DFT results

r2SCAN run on HfTi2Se [Cmcm, no. 63], (010) surface plane, t_film = 14.6 Å finished: surface energy per unit area = 2.17 J m-2
r2SCAN run on ordered Cd0.75Hg0.25S [Pm-3m, no. 221] (remark: doubtful) finished: 589 nm extinction coefficient = 0.140
HSE06 run on NiAgCu2Al6 [Cm, no. 8], (010) surface plane, t_film = 4.1 Å (remark: doubtful: it includes the strain energy of another functional's geometry) finished: surface energy per unit area = 1.16 J m-2
HSE06 run on Zr2NiZn3, (10-10) film, about 9 Å thick (on the ordered crystal's own axes), with Ag for the outermost Zn (remark: doubtful) finished: workfunction = 3.68 eV
r2SCAN-L run on V3Mo5 [P4/mmm], W substituting for V (site 1 of 2), 1 in 12 finished: density of states within about 0.4 eV of the Fermi energy = 0.607 states/eV per atom
SOGGA run on CrVO4-type indium vanadate, aluminum-on-vanadium substitution, sublattice concentration 1/6 finished: total spin moment per cell = 2.001 μB, largest on-site spin moment = 0.620 μB
HSE06 run on Sr5Pb3F [Fmmm, no. 69], arsenic-on-lead substitution (9-fold site), sublattice concentration 1/12 finished: substitution energy = -1.43 eV
r2SCAN run on Cu2HgGeSe2Te2 [Fmm2] finished: density of states within about 0.4 eV of the Fermi energy = 0.147 states/eV per atom
HSE06 run on CaP4 [P21/c, no. 14], neutral phosphorus vacancy (4-fold site), 30-atom supercell finished: computed largest eigenvalue gap in the neighborhood of the Fermi level = 0.680 eV, computed energy of the lowest unoccupied state relative to the highest occupied state = 0.680 eV, total spin moment per cell = 1 μB, largest on-site spin moment = 0.278 μB
PET-MAD-S 1.6 (machine-learned potential) run on InAuCuBi [P3m1] finished: compression modulus = 80 GPa
LDA+U run on NdCu2In [Fm-3m, no. 225], (110) surface plane, t_film = 4.7 Å finished: density of states within about 0.2 eV of the Fermi energy = 1.256 states/eV per atom, electron spin polarization in an energy window around E_F = 47.27 %, largest on-site spin moment = 2.953 μB
r2SCAN run on Li3Ag6Au2 [C2/m, no. 12] finished: atomic volume = 16.5 Å³ per atom
PBEsol run on TiNi4Cu3 [Fmmm, no. 69], tantalum-on-titanium substitution, sublattice concentration 1/4 finished: substitution energy = 0.47 eV
PBEsol run on Pt5Ni3 [P4/mmm, no. 123], zinc-on-nickel substitution (site 1 of 2), Zn doping level: 16.7% finished: density of states within about 0.4 eV of the Fermi energy = 1.299 states/eV per atom, electron spin polarization in an energy window around E_F = -26.06 %, largest on-site spin moment = 0.734 μB
r2SCAN run on CaYPd6 [P4/mmm, no. 123], neutral calcium vacancy, 32-atom supercell finished: density of states within about 0.4 eV of the Fermi energy = 0.713 states/eV per atom
PET-OMAD-S (machine-learned potential) run on Cd3Hg3S2Se4 [P1, no. 1] finished: compression modulus = 53 GPa
PET-OMat-S+D3(BJ) (machine-learned potential) run on ordered In0.5Ga0.5P [Cm, no. 8], (010) surface plane, t_film = 8.0 Å finished: surface energy per unit area = 0.87 J m-2
PBEsol run on Y5Si3 [I4/mcm, no. 140], neutral nitrogen interstitial, Y-rich limit, 32-atom supercell (remark: doubtful: it relaxed to a cell whose proportions differ from the given one's by over 8%) finished: energy of formation = -2.81 eV
rVV10 run on NbWS3Te [Pm, no. 6], neutral niobium vacancy, 36-atom supercell, referenced to the pure elements finished: energy of formation = 5.16 eV
LDA run on Zr4NiGa [I422, no. 97], (100) surface plane, t_film = 10.0 Å (remark: doubtful: it includes the strain energy of another functional's geometry) finished: surface energy per unit area = 2.10 J m-2
HSE06 run on Ti4NbCN4 [I4/mmm] finished: computed band-gap energy = 0.00 eV
r2SCAN run on Zr2PdNi3Al2 [P3m1] finished: a-axis length = 4.122 Å, unit-cell edge length c = 8.233 Å
LDA run on TiTaMo2 [P4mm, no. 99] (remark: doubtful: it includes the strain energy of another functional's geometry) finished: formation enthalpy = -0.08 eV atom⁻¹
r2SCAN run on ordered Ge0.875Si0.125 [P-4m2, no. 115], phosphorus-on-germanium substitution (site 1 of 4), sublattice concentration 1/28 finished: a-axis length = 4.006 Å, unit-cell edge length c = 11.15 Å, average distance from the dopant site to its 4 nearest neighbors = 2.383 Å, change in cell volume per atom = -0.217 %
r2SCAN+rVV10 run on HfSn3Te4 [I4mm] finished: density = 7.104 g/cm^3, mean NN distance = 2.989 Å, a-axis length = 6.076 Å, unit-cell edge length c = 13.23 Å, mean bond length at the Hf site for 9-fold coordination = 3.434 Å, mean bond length at the Sn site for 9-fold coordination = 3.537 Å
vdW-DF-cx run on HfCoSi [Pnma, no. 62], aluminum-on-cobalt substitution, sublattice concentration 1/8 (remark: doubtful: it includes the strain energy of another functional's geometry) finished: substitution energy = 1.03 eV
r2SCAN+rVV10 run on Hf2ZrS4Se2 [Cm, no. 8], freestanding sheet, 1-layer finished: computed band-gap energy = 1.18 eV
PBEsol run on CeAgSi2 [Cmcm, no. 63], (001) surface plane, t_film = 4.1 Å finished: mean NN distance = 2.542 Å, height difference between the highest and lowest nuclei in the film = 2.159 Å, shortest interatomic distance d_min = 2.365 Å
r2SCAN+rVV10 run on Co2P2O7 [P21/c] (remark: not the ground state) finished: largest on-site spin moment = 2.655 μB
HISS run on Fe5AgPt3Ni [Pmm2] finished: computed band-gap energy = 0.00 eV
PET-OMat-S (machine-learned potential) run on EuHg3 [P63/mmc, no. 194], (0001) surface plane, t_film = 5.0 Å (remark: not the ground state) finished: surface energy per unit area = 0.37 J m-2
MACE-MPA-0 (machine-learned potential) run on HfRhCoGa [F-43m, no. 216] finished: longitudinal acoustic velocity (polycrystalline average) = 4.863 km s⁻¹, transverse wave speed c_T in a polycrystalline solid = 2.232 km s⁻¹, θ_D from elastic constants = 306.4 K